Calculated properties

r2SCAN+rVV10 predicts that butylsilane adsorbed on bare TiN(100) (1.16 nm² cell) has a d<sub>min</sub>(Si_molecule–N_surface) of 1.76 Å, a d<sub>min</sub>(H_molecule–Ti_surface) of 1.92 Å, a largest relative Si–H bond length change (elongation) in the adsorbed molecule of 12 % and a Bader charge of the adsorbate of 0.10 e. r2SCAN+rVV10 gives SiH4 adsorbed on non-crystalline Si<sub>3</sub>N<sub>4</sub> with 4.3 surface NH<sub>2</sub> and 4.3 surface NH per square nanometer (surface cell area 1.16 nm²) (remark: one patch of a glass that a learned potential made; the slab has a lower form) a d<sub>min</sub>(Si_molecule–N_surface) of 2.92 Å and a Bader charge of the adsorbate of -0.02 e.